CsK$_4$(010) slab [C2/m], 14.7 Å film; WC; γ$_{surf}$: 0.19 J m-2
CuPt-type InAlP$_2$(11-20) slab, 8.0 Å film; DFT (PBEsol); γ$_{surf}$: 0.78 J m-2